DFT results

1. second transition state of H₃PO₄-aided water attack on the SiO₂ model cluster Si(OSiH₃)(OH)₂-OH in aqueous solution (Si–O cleavage pathway), 3 further explicit waters, etchant at 1 mol/L, associative path; at this point: Si-O breaks and 2 H transfers: B3LYP-D4/C-PCM r(Si–O_leaving) 1.953 angstrom, abs(ν_imag) 543 cm^-1
2. second transition state in the aqueous cleavage of the Si-O bond of Si(OH)3-OSi(NH2)3 (a cluster model of silicon oxynitride) by HF2⁻, 3 further explicit waters, etchant at 1 mol/L, associative path; at this point: Si-O breaks: B3LYP-D4/C-PCM r(Si–O_leaving) 2.311 angstrom, abs(ν_imag) 154 cm^-1
3. first transition state in the aqueous cleavage of the Si-O bond of Si(NH2)(OH)2-OSiH3 (a cluster model of silicon oxynitride) by H2PO4⁻, 3 further explicit waters, etchant at 1 mol/L, associative path; at this point: Si-O forms and H transfer: B3LYP-D4/C-PCM r(Si–O_leaving) 1.619 angstrom, abs(ν_imag) 381 cm^-1, forming Si–O bond distance 2.670 angstrom, bond angle between the attacking and departing groups 77 °
4. first transition state in the aqueous cleavage of the Si-O bond of Si(OH)2-O in the ring Si(OH)2O(SiH2O)4 (a cluster model of SiO2) by H2F3⁻, 3 further explicit waters, etchant at 1 mol/L, associative path; at this point: Si-F forms and H transfer: B3LYP-D4/C-PCM r(Si–O_leaving) 1.659 angstrom, abs(ν_imag) 130 cm^-1, forming Si–F bond distance 2.277 angstrom, bond angle between the attacking and departing groups 176 °
5. third transition state in the aqueous cleavage of the Si-O bond of Si(OH)2-O in the ring Si(OH)2O(SiH2O)4 (a cluster model of SiO2) by HF with HCl, 3 further explicit waters, etchant at 1 mol/L, its parts already together, associative path; at this point: Si-O breaks: B3LYP-D4/C-PCM r(Si–O_leaving) 2.277 angstrom, abs(ν_imag) 152 cm^-1
6. SiF₃-OSiH₃ (SiO₂ cluster model) + F⁻ at TS1 of aqueous Si-O bond cleavage, no further explicit waters, etchant at 1 mol/L, associative path; at this point: Si-F forms: B3LYP-D4/C-PCM (remark: the vibrations don't confirm a saddle) r(Si–O_leaving) 1.582 angstrom, abs(ν_imag) 29 cm^-1, forming Si–F bond distance 3.246 angstrom, bond angle between the attacking and departing groups 179 °
7. first transition state in the aqueous cleavage of the Si-O bond of Si(OH)3-OB(OH)2 (a cluster model of borosilicate glass) by two HF, 3 further explicit waters, etchant at 1 mol/L, its parts already together, associative path; at this point: Si-F forms and 3 H transfers: B3LYP-D4/C-PCM r(Si–O_leaving) 1.666 angstrom, abs(ν_imag) 182 cm^-1, forming Si–F bond distance 2.243 angstrom, bond angle between the attacking and departing groups 179 °
8. second transition state in the aqueous cleavage of the Si-O bond of SiF3-OGa(OH)2(H2O) (a cluster model of a silicate of Ga) by acid hydrolysis with H3O⁺, 3 further explicit waters, etchant at 1 mol/L, associative path; at this point: H transfer: B3LYP-D4/C-PCM r(Si–O_leaving) 1.604 angstrom, abs(ν_imag) 565 cm^-1
9. first transition state in the aqueous cleavage of the Si-O bond of Si(CH3)2-O in the ring Si(CH3)2O(SiH2O) (a cluster model of a low-k organosilicate) by HF2⁻, 3 further explicit waters, etchant at 1 mol/L, associative path; at this point: Si-F forms and H transfer: B3LYP-D4/C-PCM r(Si–O_leaving) 1.720 angstrom, abs(ν_imag) 75 cm^-1, forming Si–F bond distance 2.552 angstrom, bond angle between the attacking and departing groups 79 °
10. first transition state in the aqueous cleavage of the Si-O bond of Si(CH2OH)(OH)2-OSiH3 (a cluster model of a low-k film or a silane's monolayer) by water, 3 further explicit waters, in pure water, associative path; at this point: Si-O forms and 2 H transfers: B3LYP-D4/C-PCM r(Si–O_leaving) 1.787 angstrom, abs(ν_imag) 660 cm^-1, forming Si–O bond distance 1.820 angstrom, bond angle between the attacking and departing groups 179 °
11. first transition state in the aqueous cleavage of the Si-O bond of Si(OSiH3)2F-OSiH3 (a cluster model of SiO2) by acetic acid, 3 further explicit waters, etchant at 1 mol/L, associative path; at this point: Si-O forms: B3LYP-D4/C-PCM r(Si–O_leaving) 1.637 angstrom, abs(ν_imag) 76 cm^-1, forming Si–O bond distance 2.188 angstrom, bond angle between the attacking and departing groups 83 °
12. the gas-phase protolysis Si(CH3)2(OCH3)2 + CH3OH → Si(CH3)(OCH3)3 + CH4: ωB97X-D3(BJ) newly formed Si–O bond distance in product 1 1.65 angstrom, Mayer bond order of the first product's new silicon–oxygen bond 1.15, q_Hirshfeld(Si) in product 1 0.51 e, length of the newly formed H–C bond in the second product 1.10 angstrom, Mayer bond order of the new H-C bond in the second product 1.00
13. the third intermediate in the aqueous cleavage of the Si-O bond of Si(OH)F2-OSiH3 (a cluster model of SiO2) by acid hydrolysis with H3O⁺, 4 further explicit waters, etchant at 1 mol/L, associative path; at this point: adduct: B3LYP-D4/C-PCM r(Si–O_leaving) 1.870 angstrom
14. second transition state in the aqueous cleavage of the Si-O bond of Si(OH)F2-OSi(OH)3 (a cluster model of SiO2) by HF with H3PO4, 3 further explicit waters, etchant at 1 mol/L, its parts already together, associative path; at this point: H transfer: B3LYP-D4/C-PCM r(Si–O_leaving) 1.890 angstrom, abs(ν_imag) 447 cm^-1
15. second intermediate in the aqueous cleavage of the Si-O bond of SiF-O at a bridgehead of the cage Si(OSiH2O)3SiH (a cluster model of SiO2) by HF, 3 further explicit waters, etchant at 1 mol/L, associative path; at this point: adduct: B3LYP-D4/C-PCM r(Si–O_leaving) 1.975 angstrom
16. fourth transition state in the aqueous cleavage of the Si-O bond of Si(OSiH₃)F₂-OSiH₃ (a cluster model of SiO₂) by water, 4 further explicit waters, in pure water, associative path; at this point: Si-O breaks: B3LYP-D4/C-PCM r(Si–O_leaving) 2.285 angstrom, abs(ν_imag) 149 cm^-1